{"compound": "surface reaction Al(CH3)(ads) + H(ads) → Al(ads) + CH4(ads) on Ru(10-15)", "method": "optB88-vdW//rev-vdW-DF2", "remark": "this method puts whole depositions too far uphill", "energy change of the surface reaction, each species adsorbed on its own [eV]": 0.16}
{"compound": "the reaction CH2OH* → CHOH* + H* on Mo(111)", "method": "optB88-vdW//rev-vdW-DF2", "remark": "not checked against measurements", "energy change of the surface reaction, each species adsorbed on its own [eV]": 0.00}